With DFT-LDA, we obtain for polar orthorhombic HfO2 (space group 29) with a cation-site Ce fraction of 3.12% (at zero stress, single quasirandom Hf31CeO64 supercell without domain walls, tensor axes: 1 long axis, 3 along P (P = 0 in fluorite)) (remark: not checked against measurements) a piezoelectric strain coefficient d33 of -2.8 pm/V, a piezoelectric strain coefficient d31 of -1.3 pm/V, a piezoelectric strain coefficient d32 of -1.8 pm/V, a piezoelectric strain coefficient d15 of -1.4 pm/V, a piezoelectric strain coefficient d24 of 7.5 pm/V and an effective piezoelectric coefficient d33,f of a clamped film along c of -3.85 pm/V. With LAK on r2SCAN geometries, we obtain for a Zn atom (bonded to 4 O; 3.67 Å from the defect) at an O vacancy holding two H (charge 0; as two H on metals; the missing O was bonded to 1 In, 1 Ga and 1 Zn; nearest metals Zn at 1.5 Å, Ga at 2.0 Å, In at 2.2 Å, Ga at 2.8 Å and Zn at 3.7 Å) in a-InGaZnO (In:Ga:Zn = 2:1:1) (remark: such values missed their lab check; a learned potential made the glass) a zinc-67 quadrupolar coupling C_Q of 25.7 MHz.